FLuS (#166) / r²SCAN / ρ 6.82 g/cm³ / formation energy with respect to competing phases 15 meV atom⁻¹ / cohesive energy (E_coh) 5.95 eV per atom; vs experiment: FLuS (hexagonal β, P63/mmc): density = 6.73 g/cm³ (X-ray density)
marcasite-type OsP2 / HSE06 / calculated minimum vertical gap between the valence and conduction bands 1.81 eV
AgLuSSe (#109) / r²SCAN / volume per atom 22.3 A^3/atom
O6Ra2SmTa (#225) / HSE06 (remark: 4f levels left out) / calculated minimum vertical gap between the valence and conduction bands 4.99 eV